DFT results

We ran PBE+D3(BJ) on VGaS$_2$Se$_2$ [No. 115] and found that its magnetic moment is 0.16 μ_B/atom.
We ran TPSS on Co$_6$MoTa [No. 123] and found that its magnetic moment is 0.25 μ_B/atom.
We ran r²SCAN on CuZr [No. 221] (remark: doubtful) and found that its magnetic moment is 0.38 μ_B/atom.
We ran r²SCAN on AlCo$_3$C [No. 221] (in the Co$_3$SnC lattice) and found that its magnetic moment is 0.64 μ_B/atom.
We ran vdW-DF-cx on FeLiS$_2$ [No. 164] and found that its magnetic moment is 0.25 μ_B/atom.
When Mn$_2$SrP$_2$ [No. 164] is calculated with rev-vdW-DF2, the magnetic moment is 0.70 μ_B/atom.
When Mn2PtNi5 [Pmmm] (+2% uniaxial strain along [100]) is calculated with GGA-PBEsol, the magnetic moment is 1.17 μ_B/atom.
We ran GGA-PBE on Ba3Mn2S8 [R-3m] (remark: not the ground state) and found that its magnetic moment is 0.31 μ_B/atom.
We ran LDA on bcc cobalt and found that its magnetic moment is 1.65 μ_B/atom. As measured, Co (Im-3m) has a saturation moment per atom of 1.41 μB (bcc).
We ran r²SCAN on CrNaF$_4$ [No. 14] and found that its magnetic moment is 0.00 μ_B/atom.
When VScAs$_2$ [No. 166] (-1.6% (0001) biaxial strain) is calculated with GGA-PBEsol, the magnetic moment is 0.36 μ_B/atom.
When RuFeNiAl [F-43m] is calculated with GGA-PBE, the magnetic moment is 1.02 μ_B/atom.
When MnKCsF$_6$ [No. 216] is calculated with PBEsol+U, the magnetic moment is 0.33 μ_B/atom.
We ran GGA-PBE on TiFeCoPt [P4mm] (+2% uniaxial strain along [110]) and found that its magnetic moment is 0.85 μ_B/atom.
We ran LDA+U on Mn$_2$BaO$_3$ [No. 65] and found that its magnetic moment is 1.45 μ_B/atom.
When MgMnSe$_2$ [No. 160] is calculated with GGA-PBEsol (remark: not the ground state), the magnetic moment is 1.25 μ_B/atom.